5-cation-layer free-standing (111) slab of cubic P-43m HfO2, with 2 × (O replaced by NH) on each face per 44 Å² cell by PBEsol on r2SCAN+rVV10 geometries (remark: not checked against measurements; the film left that phase as it relaxed, and what it became depends on the search) -> surface excess energy per unit area, averaged over the top and bottom surfaces and referenced to the crystal and free NH3 and H2O at 0 K 1.761 J/m², E_rel w.r.t. bulk monoclinic P21/c, NH3(g) and H2O(g) at 0 K 643.8 meV per cation
Pca2_1 ZrO2 (001) slab in vacuum (6 cation layers), polar axis c, 1×2 cell, with 3 × (OH⁻ added on the positive face and H⁺ added on the negative face) per 53 Å² cell by HSE06 on r2SCAN+rVV10 geometries (remark: not checked against measurements; includes the effect of the field from its faces' net charge) -> surface excess energy per unit area relative to the parent crystal and gaseous H2O at 0 K, averaged over both sides 0.744 J/m², energy above the monoclinic bulk (space group P21/c), with H2O referenced to the free molecule at 0 K 269.4 meV per cation
Pca2_1 Hf0.5Zr0.5O2 (111) slab in vacuum (3 cation layers), polar axis c, Hf and Zr in alternate planes, with 4 H2O taken up on each face per 45 Å² cell by HSE06 on r2SCAN+rVV10 geometries (remark: not checked against measurements; includes the effect of the field from its faces' net charge) -> surface excess energy per unit area relative to the parent crystal and gaseous H2O at 0 K, averaged over both sides -0.161 J/m², energy above the monoclinic bulk (space group P21/c), with H2O referenced to the free molecule at 0 K -9.3 meV per cation